Simulation summary

GGA-PBEsol gives KClF2 in R-3m, rhombohedral an average volume per atom of 23.0 A^3/atom.